Simulation summary

Q: What does PBE0-D3(BJ)//ωB97X-D3(BJ) give for an intermediate formed when ScCl$_3$ undergoes gas-phase ligand exchange with Ga(CH$_3$)$_3$ to yield Sc(CH$_3$)Cl$_2$ and Ga(CH$_3$)$_2$Cl (singlet spin state, old bonds retained alongside the new) (remark: not checked against measurements)?
A: The enthalpy at 298 K relative to the separated reactants is -122.9 kJ/mol.

Task: estimate the ωB97M-V with measured sublimation enthalpies result for the reaction 1/3 [CuCl]3(g) + 1/2 SiH4(g) → Cu(s) + 1/2 SiCl2(g) + H2(g) (remark: this method missed its lab check).
Answer: reaction enthalpy at 298 K -0.13 eV

Task: estimate the binary-encounter-Bethe (BEB) theory on G0W0 levels//ωB97X-D3(BJ) result for gaseous Sn(OEt) (name: ethoxotin) (remark: not checked against measurements).
Answer: total electron-impact ionization cross section at 50 eV 12.1 Å², total electron-impact ionization cross section at 70 eV 12.4 Å², total electron-impact ionization cross section at 100 eV 11.8 Å², total electron-impact ionization cross section at 200 eV 9.13 Å², total electron-impact ionization cross section at 500 eV 5.26 Å² and total electron-impact ionization cross section at 1000 eV 3.17 Å²

Q: What does PBEsol on r2SCAN geometries give for solute Zn atoms in Ta$_2$C in P$\bar{3}$m1 (rich limits from the elemental reference phases or the onset of spontaneous vacancy formation, neglecting secondary compound phases) (remark: not checked against measurements)?
A: The equilibrium activation energy of diffusion as an interstitial, from its most stable site (Ta-rich) is 5.07 eV and the equilibrium activation energy of diffusion as an interstitial, from its most stable site (C-rich) is 6.07 eV.

Task: estimate the RPBE result for the Σ9 (221)[1-10] symmetric tilt grain boundary in fcc Ag (pulled along its normal at 0 K with the lateral lattice held, 80-site bicrystal 5.8 Å across at its narrowest with boundaries 14 Å apart, 450 eV cutoff, strain counted from the clean bicrystal's length, tension positive).
Answer: normal stress (at 12% strain) 4.9 GPa and normal stress (at 15% strain) 5.1 GPa

Task: estimate the r2SCAN+rVV10//rev-vdW-DF2 result for the reaction Mo(CH2CHCH2)Cp(CO)2* → Mo(cyclo[CCHCHCHCH])(CH2CHCH2)(CO)2* + H* on Mo(110) precovered with 11.4 O per nm² (slab area 1.75 × 10⁻¹⁴ cm² per cell) (remark: the same calculation in rev-vdW-DF2 missed its lab check on clean surfaces' barriers; the layer has a lower arrangement that the search missed; the layer rearranges into a higher form than its reference, and a lower one may exist; it binds differently on the clean surface).
Answer: energy of the transition state less that on the clean surface, both relative to the gas 4.56 eV

Q: What does r2SCAN ΔSCF give for the ($\mathrm{O_{i}}$ + $\mathrm{Be_{Si}}$) complex in 4H-SiC (4H polytype, charge 0, on the Si site with 4 C at 1.89 to 1.90 Å, atom: C with 1 O at 1.58 Å and 3 Si at 1.86 to 2.00 Å, 1.6 Å from the defect) (remark: such values missed their lab check)?
A: The core-level C 1s binding-energy shift (relative to the same site in the perfect crystal) is 1.91 eV, the core-level C 1s binding-energy shift (relative to the mean over C's sites in the perfect crystal) is 1.93 eV, the initial-state part of the C 1s shift (relative to the same site in the perfect crystal) is 1.95 eV and the final-state (screening) part of the C 1s shift (relative to the same site in the perfect crystal) is -0.04 eV.

Q: What does B3LYP-D4/C-PCM with no outer waters give for the [Sr(C$_6$H$_5$O$_7$)(OH)(H$_2$O)$_4$]²⁻ anion in water (distorted square antiprismatic, singlet, ligand bound by 1 alcohol OH and 2 carboxyl O, protonated at coordinated alcohol O; ligand, in any protonation state: citrate)?
A: The shortest bond length from Sr to the ligand's carboxyl O is 2.525 Å, the longest bond length from Sr to the ligand's carboxyl O is 2.582 Å, the bond length from Sr to the ligand's alcohol OH is 2.567 Å, the bond length from Sr to hydroxide is 2.565 Å, the shortest bond length from Sr to water is 2.646 Å and the longest bond length from Sr to water is 2.747 Å.